GaTi2C (R-3m, No. 166) was studied in optB86b-vdW, where its volume per atom equals 13.5 A^3/atom.
Bi6Mg4O13 (Amm2, No. 38) was studied in PBEsol, where its elastic-constant Debye temperature TD equals 269.1 K.
Within PBEsol, In2AuAg (P-3m1, No. 164) (remark: doubtful) is found to have a c-axis resistivity–mean free path product of 10.25 10⁻¹⁶ Ω m².
Pd4GeSi (P4mm, No. 99) was studied in r2SCAN, where its density ρ equals 9.684 g/cm³, its mean nearest-neighbour (NN) spacing equals 2.384 Å, its lattice parameter a equals 3.778 Å, its cell parameter along the c axis equals 6.324 Å and its Pd-site bond distance averaged over the first neighbor shell equals 2.733 Å.